Relaxed structures from a DFT study of an O vacancy near the interface of Al-doped HfO2/SiO2 on Si(001)

They can include metastable forms and reference structures, such as a clean host or a free molecule. Learned potentials proposed many of the starting structures, and made any amorphous part.

A reaction's end (Al4H6Hf30O129Si122), relaxed in HSE06:
291
Lattice="10.8885 0 0 0 10.8885 0 1.0586 -0.7859 38.2747" pbc="T T T"
O 0.192 5.375 0.002
O 8.312 8.031 0.009
O 2.98 2.804 0.17
Si 9.395 9.201 0.316
Si 1.966 1.56 0.44
Si 9.967 4.262 0.486
Si 6.46 0.773 0.584
Si 1.223 6.517 0.558
Si 7.253 6.932 0.573
Si 4.098 3.861 0.682
Si 4.814 9.945 0.675
Si 0.232 2.62 1.693
Si 8.317 10.783 1.717
Si 3 -0.028 1.821
Si 0.099 8.144 1.766
Si 5.692 8.133 1.849
Si 5.643 2.594 1.864
Si 2.872 5.438 1.864
Si 8.416 5.374 1.854
Si 9.72 1.28 3.044
Si 7.026 3.998 3.147
Si 1.554 9.479 3.076
Si 1.539 3.988 3.166
Si 4.277 6.789 3.161
Si 9.715 6.774 3.221
Si 7.06 9.443 3.227
Si 4.27 1.312 3.274
Si 0.199 -0.051 4.445
Si 8.398 2.644 4.475
Si 0.201 5.377 4.516
Si 5.649 5.387 4.481
Si 2.903 8.141 4.493
Si 5.663 -0.074 4.55
Si 2.9 2.681 4.569
Si 8.374 8.097 4.596
Si 1.57 6.749 5.85
Si 1.532 1.296 5.872
Si 7.03 1.311 5.86
Si 4.294 4.048 5.864
Si 9.722 4.019 5.867
Si 6.985 6.729 5.898
Si 4.268 9.47 5.884
Si 9.759 9.486 5.861
Si 2.908 -0.052 7.234
Si 8.386 -0.05 7.202
Si 5.653 2.673 7.203
Si 11.078 2.666 7.231
Si 2.939 5.407 7.206
Si 8.361 5.372 7.239
Si 0.207 8.105 7.206
Si 5.623 8.103 7.239
Si 4.291 1.321 8.575
Si 9.718 1.296 8.579
Si 1.581 4.043 8.553
Si 6.993 4.015 8.588
Si 4.269 6.744 8.598
Si 9.73 6.76 8.582
Si 1.542 9.46 8.576
Si 7.012 9.491 8.554
Si 11.062 -0.076 9.929
Si 5.669 -0.035 9.928
Si 8.347 2.638 9.924
Si 2.924 2.686 9.924
Si 5.636 5.382 9.937
Si 11.125 5.403 9.918
Si 2.899 8.111 9.926
Si 8.355 8.139 9.923
Si 1.552 1.291 11.238
Si 9.749 4.001 11.202
Si 4.278 9.479 11.23
Si 7.019 1.303 11.346
Si 4.287 4.026 11.31
Si 1.566 6.771 11.325
Si 6.983 6.783 11.261
Si 9.687 9.493 11.329
Si 8.416 5.402 12.494
Si 2.948 -0.036 12.572
Si 11.05 2.612 12.579
Si 5.582 8.129 12.622
Si 5.655 2.679 12.683
Si 2.959 5.414 12.668
Si 11.063 8.14 12.663
Si 8.342 -0.06 12.763
Si 1.545 3.994 13.862
Si 7.053 4.136 13.902
Si 1.58 9.521 13.948
Si 4.286 1.286 14.005
Si 9.687 6.738 13.952
Si 9.729 1.325 14.105
Si 4.298 6.76 14.093
Si 6.901 9.452 14.06
Si 7.876 7.631 15.14
Si 2.733 2.524 15.224
Si 10.882 5.125 15.168
Si 6.221 5.904 15.203
Si 0.583 0.255 15.32
Si 8.58 3.04 15.273
Si 3.031 8.321 15.338
Si 5.261 10.537 15.411
O 1.635 1.423 15.749
O 9.755 4.084 15.721
O 4.147 9.409 15.819
H 3.341 3.188 16.402
O 0.813 5.634 16.471
H 8.226 7.958 16.539
O 7.797 2.669 16.656
O 2.265 7.785 16.681
O 5.695 0.274 16.839
O 6.13 5.425 16.77
O 11.155 10.439 16.761
Si 1.18 6.856 17.44
O 9.71 1.421 17.811
O 10.703 7.633 17.795
Si 10.508 0.073 18.136
Si 8.296 2.13 18.094
O 4.032 5.134 18.212
Si 5.582 5.571 18.267
Si 6.006 0.097 18.421
O 7.222 1.123 18.699
O 6.513 9.487 18.701
O 9.518 9.804 18.659
O 1.769 6.28 18.822
O 5.715 7.07 18.829
Si 9.744 8.227 18.941
O 8.279 7.564 18.952
O 8.533 3.265 19.217
O 0.659 0.395 19.346
O 6.338 4.601 19.3
O 4.806 0.464 19.422
Si 2.914 5.283 19.359
Si 6.809 8.092 19.427
O 2.279 3.823 19.696
Si 7.552 4.081 20.201
O 10.43 8.071 20.391
O 3.574 5.898 20.7
O 8.464 5.3 20.791
Si 11.147 0.74 20.877
O 9.52 0.965 20.969
O 6.761 8.166 21.039
Si 2.26 3.085 21.133
O 6.85 0.183 21.322
O 0.954 2.124 21.331
Hf 4.862 0.712 21.39
O 3.575 2.244 21.444
O 6.917 3.221 21.435
Si 8.307 0.432 21.87
O 0.637 10.393 21.853
Si 9.081 5.658 22.228
O 1.881 7.895 22.167
Hf 10.859 8.57 22.205
O 3.835 10.175 22.184
O 2.085 4.266 22.259
O 10.635 5.407 22.494
Hf 2.956 6.317 22.499
Al 7.609 8.464 22.483
O 8.843 9.838 22.52
O 8.95 7.272 22.633
O 8.118 1.295 23.252
O 8.173 4.77 23.271
O 5.307 1.514 23.386
Hf 6.816 2.927 23.4
O 4.169 7.55 23.466
Al 0.828 4.442 23.553
Hf 2.882 9.34 23.62
O 6.96 8.873 24.071
O 0.757 8.765 24.214
O 5.162 3.798 24.334
O 1.876 5.761 24.254
O 2.684 0.361 24.648
O 10.408 3.74 24.595
Hf 8.531 -0.326 24.722
O 10.285 0.576 24.688
O 2.042 3.184 24.685
Hf 3.869 2.122 24.753
Hf 8.741 5.025 25.243
Hf 5.533 7.823 25.198
O 6.936 6.097 25.274
O 7.549 3.345 25.382
O 3.944 9.196 25.379
Hf 11.237 2.06 25.458
O 10.197 6.244 25.758
O 7.587 0.778 25.924
O 4.302 6.167 25.875
Hf 11.033 8.088 25.999
Hf 5.723 4.668 26.144
Hf 2.494 5.124 26.051
O 9.332 9.282 26.102
O 4.468 1.23 26.448
O 3.885 3.705 26.649
Hf 3.011 -0.28 26.7
O 1.609 1.392 26.871
O 1.528 6.689 26.993
O 6.203 8.397 26.964
O 1.458 9.255 27.066
Hf 8.098 2.191 27.211
O 10.109 2.185 27.193
O 1.004 4.172 27.159
O 8.707 4.607 27.358
O 6.288 3.196 27.592
O 6.131 5.798 27.891
O 10.094 7.595 27.877
Hf 10.488 5.579 27.964
O 3.855 9.04 28.167
Hf 8.902 9.242 28.162
Hf 4.466 2.322 28.324
O 8.091 0.317 28.39
Hf 0.994 2.529 28.526
O 3.119 0.733 28.598
Hf 2.048 7.953 28.63
Hf 5.61 7.636 28.691
O 3.637 6.568 28.966
O 2.784 3.32 29.14
Hf 7.114 4.669 29.191
O 7.659 8.214 29.319
O 10.353 9.81 29.275
O 5.497 0.904 29.446
O 7.965 2.788 29.445
O 10.832 4.026 29.48
O 0.836 6.49 29.622
O 5.209 3.879 29.804
O 8.953 5.728 29.83
Hf 3.846 10.27 29.908
O 1.97 9.435 30.008
Hf 7.456 1.026 30.111
Hf 3.596 4.991 30.168
O 6.451 6.264 30.43
O 0.895 1.595 30.496
O 5.032 8.623 30.457
Al 8.039 7.09 30.758
Hf 11.049 -0.369 30.967
Hf 10.805 5.394 31.017
O 8.956 0.214 31.232
O 1.928 4.577 31.399
Al 1.419 2.84 31.701
O 3.862 -0.011 31.755
O 3.906 6.122 31.792
O 6.573 0.328 31.858
O 7.393 8.243 31.994
O 9.401 6.647 32.062
Hf 5.358 7.633 32.257
O 9.952 9.159 32.331
H 1.36 9.935 32.253
O 10.786 3.56 32.403
O 11.741 6.948 32.53
Si 5.151 0.036 32.669
O 2.669 2.396 32.787
Hf 7.955 9.996 32.774
H 11.302 0.631 32.852
Si 10.342 7.697 32.94
O 7.226 3.48 33.191
O 6.16 6.051 33.212
O 5.611 9.482 33.243
Hf 2.535 6 33.324
O 3.478 7.974 33.392
O 5.089 1.386 33.532
O 4.615 3.923 33.58
O 9.106 1.472 33.656
Si 3.902 2.464 33.797
Si 6.118 4.571 33.783
Si 10.604 0.966 34.108
Si 10.903 3.732 34.073
Si 8.238 2.767 34.266
O 1.082 4.875 34.271
O 10.125 7.941 34.546
O 9.376 3.885 34.625
O 7.588 -0.457 34.697
O 3.449 -0.435 34.705
O 11.358 2.268 34.684
Si 3.18 8.867 34.733
O 10.633 -0.348 35.025
O 1.611 8.619 35.035
O 3.449 5.886 35.056
O 3.512 2.104 35.334
O 6.559 4.619 35.322
O 7.439 2.068 35.47
Si 11.002 9.002 35.468
Si 7.056 0.525 35.87
Si 3.869 0.615 35.9
O 4.033 8.241 35.953
O 5.456 0.438 36.19
Si 3.893 6.678 36.373
Si 6.35 4.98 36.859
O 5.295 6.187 36.989
O 10.844 8.905 37.061
O 2.904 0.231 37.156
O 7.836 0.235 37.258
H 10.375 2.927 37.543
O 7.741 5.441 37.497
O 2.797 6.552 37.533
H 5.583 8.842 37.538
O 5.822 3.665 37.602

A reaction's end (Al4H4Hf30O129Si122), relaxed in HSE06:
289
Lattice="10.8885 0 0 0 10.8885 0 1.0586 -0.7859 38.2747" pbc="T T T"
O 2.992 2.817 0.15
Si 9.406 9.231 0.249
Si 1.981 1.57 0.415
Si 9.965 4.251 0.472
Si 1.226 6.506 0.54
Si 7.273 6.944 0.522
Si 6.464 0.778 0.591
Si 4.116 3.855 0.691
Si 4.821 9.948 0.663
Si 0.242 2.618 1.677
Si 0.103 8.159 1.72
Si 8.33 10.784 1.697
Si 3.007 -0.021 1.804
Si 8.416 5.382 1.826
Si 5.708 8.13 1.819
Si 5.646 2.587 1.88
Si 2.879 5.439 1.852
Si 9.73 1.281 3.03
Si 7.033 4.009 3.136
Si 4.289 6.794 3.142
Si 1.556 9.482 3.052
Si 1.547 3.988 3.153
Si 9.721 6.786 3.187
Si 7.071 9.44 3.205
Si 4.27 1.305 3.276
Si 0.205 -0.051 4.431
Si 5.673 -0.08 4.538
Si 8.407 2.65 4.459
Si 0.205 5.386 4.493
Si 5.654 5.393 4.471
Si 2.91 8.146 4.471
Si 2.902 2.682 4.562
Si 8.382 8.097 4.578
Si 7.036 1.316 5.844
Si 1.576 6.755 5.831
Si 9.763 9.488 5.848
Si 1.534 1.297 5.864
Si 9.729 4.027 5.852
Si 4.298 4.052 5.854
Si 6.991 6.734 5.886
Si 4.273 9.47 5.873
Si 2.913 -0.049 7.225
Si 8.39 -0.045 7.191
Si 5.658 2.677 7.192
Si 11.081 2.672 7.221
Si 2.942 5.413 7.194
Si 8.366 5.376 7.228
Si 0.213 8.109 7.194
Si 5.627 8.105 7.23
Si 1.584 4.049 8.544
Si 7.014 9.497 8.545
Si 4.295 1.326 8.566
Si 9.721 1.302 8.57
Si 6.997 4.02 8.579
Si 4.272 6.748 8.589
Si 9.735 6.765 8.572
Si 1.546 9.464 8.568
Si 11.065 -0.07 9.922
Si 5.671 -0.03 9.922
Si 8.35 2.643 9.919
Si 2.927 2.691 9.917
Si 5.64 5.386 9.931
Si 11.127 5.408 9.911
Si 2.903 8.116 9.92
Si 8.359 8.145 9.915
Si 1.553 1.299 11.234
Si 9.75 4.008 11.198
Si 4.279 9.485 11.225
Si 7.021 1.309 11.342
Si 4.289 4.031 11.305
Si 1.568 6.777 11.32
Si 6.986 6.79 11.257
Si 9.688 9.5 11.324
Si 8.418 5.409 12.493
Si 2.948 -0.03 12.57
Si 11.051 2.621 12.579
Si 5.584 8.138 12.62
Si 5.657 2.684 12.681
Si 2.96 5.419 12.663
Si 11.064 8.146 12.66
Si 8.343 -0.054 12.761
Si 1.546 4.002 13.864
Si 7.053 4.143 13.903
Si 1.577 9.529 13.948
Si 4.286 1.291 14.004
Si 9.689 6.744 13.952
Si 9.727 1.333 14.105
Si 4.298 6.768 14.087
Si 6.902 9.46 14.064
Si 7.877 7.637 15.141
Si 2.733 2.529 15.223
Si 10.885 5.133 15.175
Si 6.218 5.913 15.203
Si 0.579 0.263 15.322
Si 8.579 3.049 15.277
Si 3.028 8.327 15.335
Si 5.257 10.544 15.417
O 9.758 4.091 15.724
O 1.634 1.429 15.751
O 4.145 9.412 15.818
H 3.341 3.192 16.402
O 0.81 5.639 16.485
H 8.229 7.961 16.541
O 7.795 2.687 16.664
O 2.262 7.792 16.679
O 6.114 5.44 16.77
O 11.145 10.452 16.766
O 5.677 0.281 16.851
Si 1.182 6.865 17.448
O 9.689 1.422 17.826
O 10.705 7.64 17.81
Si 10.503 0.082 18.144
Si 8.281 2.145 18.105
O 4.035 5.143 18.243
Si 5.582 5.594 18.273
Si 5.99 0.11 18.434
O 7.19 1.156 18.71
O 6.529 9.509 18.71
O 9.527 9.809 18.682
O 1.779 6.303 18.833
O 5.714 7.097 18.824
O 8.283 7.575 18.978
Si 9.752 8.231 18.962
O 8.529 3.276 19.232
O 0.659 0.413 19.349
O 6.355 4.639 19.305
O 4.785 0.449 19.44
Si 2.913 5.303 19.384
Si 6.81 8.11 19.434
O 2.261 3.849 19.719
Si 7.558 4.107 20.213
O 10.446 8.071 20.411
O 3.571 5.912 20.731
O 8.483 5.315 20.808
Si 11.132 0.75 20.878
O 9.504 0.975 20.949
O 6.746 8.182 21.046
Si 2.241 3.098 21.148
O 6.819 0.218 21.323
O 0.935 2.136 21.342
Hf 4.829 0.713 21.408
O 3.555 2.249 21.443
O 6.904 3.264 21.448
Si 8.284 0.462 21.85
O 0.607 10.398 21.855
Si 9.079 5.687 22.25
O 1.902 7.895 22.214
Hf 10.88 8.567 22.224
O 3.825 10.173 22.234
O 2.077 4.276 22.283
O 10.634 5.446 22.527
Hf 2.981 6.316 22.542
Al 7.589 8.476 22.494
O 8.805 9.869 22.52
O 8.947 7.304 22.641
O 8.117 1.342 23.226
O 8.157 4.813 23.292
O 5.284 1.542 23.408
Hf 6.788 2.956 23.407
O 4.191 7.545 23.537
Al 0.821 4.462 23.574
Hf 2.907 9.327 23.688
O 6.918 8.862 24.076
O 1.886 5.762 24.29
O 0.779 8.774 24.255
O 5.138 3.827 24.36
O 10.392 3.76 24.601
Hf 8.564 -0.27 24.665
O 2.708 0.345 24.698
O 10.309 0.614 24.692
O 2.03 3.186 24.706
Hf 3.858 2.134 24.806
Hf 8.737 5.033 25.263
O 6.923 6.118 25.322
Hf 5.566 7.843 25.266
O 7.527 3.356 25.387
Hf 11.222 2.107 25.504
O 3.974 9.194 25.463
O 10.198 6.251 25.764
O 7.594 0.783 25.892
O 4.296 6.194 25.957
Hf 11.009 8.105 26.035
O 9.281 9.251 25.991
Hf 2.471 5.128 26.095
Hf 5.707 4.679 26.178
O 4.458 1.226 26.506
Hf 2.99 -0.273 26.746
O 3.866 3.698 26.656
O 1.618 1.42 26.888
O 1.499 6.701 27.044
O 0.957 4.177 27.148
O 6.367 8.442 27.061
O 1.454 9.241 27.13
Hf 8.069 2.185 27.209
O 10.08 2.173 27.225
O 8.676 4.591 27.361
O 6.258 3.184 27.607
O 9.926 7.609 27.841
O 6.116 5.793 27.94
Hf 10.421 5.606 28.011
Hf 8.616 9.186 27.976
O 3.854 9.026 28.244
O 7.913 0.289 28.35
Hf 4.435 2.325 28.366
Hf 1 2.546 28.556
O 3.075 0.713 28.651
Hf 2.055 7.902 28.67
Hf 5.628 7.622 28.772
O 3.622 6.548 29.045
O 10.165 9.927 29.008
O 2.78 3.34 29.146
Hf 7.112 4.643 29.22
O 7.955 2.748 29.44
O 7.632 8.196 29.38
O 5.408 0.865 29.525
O 10.851 4.04 29.49
O 11.636 6.545 29.602
O 5.226 3.821 29.85
O 8.915 5.698 29.795
Hf 3.842 10.262 29.955
Hf 7.39 0.997 30.099
O 1.859 9.406 30.118
Hf 3.621 4.971 30.266
O 11.685 1.421 30.38
O 6.457 6.263 30.471
O 5.056 8.63 30.509
Hf 10.887 -0.495 30.676
Al 8.09 7.045 30.771
O 8.909 0.12 31.132
Hf 10.943 5.31 31.066
O 1.986 4.844 31.474
O 3.819 -0.141 31.845
O 4.052 6.123 31.836
O 6.566 0.277 31.866
Al 1.127 2.083 32.02
O 9.494 6.607 32.036
O 7.504 8.217 32.036
O 10.146 9.152 32.213
Hf 5.449 7.589 32.301
O 10.866 3.471 32.354
O 0.949 7.046 32.529
Si 5.152 -0.029 32.706
O 2.713 2.389 32.654
Hf 7.976 10.001 32.795
Si 10.404 7.69 32.894
O 7.249 3.419 33.153
O 6.267 6.012 33.241
Hf 2.557 6.006 33.273
O 5.697 9.449 33.283
O 3.541 7.976 33.389
O 5.096 1.36 33.498
O 9.14 1.398 33.542
O 4.647 3.891 33.51
Si 3.909 2.447 33.719
Si 10.75 0.935 33.825
Si 6.157 4.514 33.766
Si 10.935 3.716 34.032
Si 8.297 2.688 34.188
O 1.042 4.921 34.211
O 9.397 3.841 34.544
O 10.119 7.987 34.477
O 11.39 2.247 34.61
O 3.5 -0.469 34.697
O 7.628 -0.488 34.717
Si 3.221 8.831 34.743
O 10.735 -0.35 34.827
O 3.474 5.838 35.026
O 1.641 8.598 35.006
O 3.497 2.09 35.256
O 6.539 4.529 35.318
O 7.514 2.034 35.425
Si 11.028 9.035 35.392
Si 7.093 0.521 35.866
Si 3.892 0.625 35.867
O 4.058 8.193 35.962
O 5.482 0.471 36.158
Si 3.906 6.619 36.349
Si 6.377 4.943 36.843
O 5.302 6.13 36.982
O 10.824 8.964 36.987
O 2.931 0.246 37.127
O 7.844 0.246 37.269
O 7.771 5.458 37.439
H 10.376 2.914 37.529
O 2.8 6.512 37.501
H 5.594 8.855 37.522
O 5.902 3.639 37.637
O 9.389 7.262 38.235
O 1.251 4.577 38.27
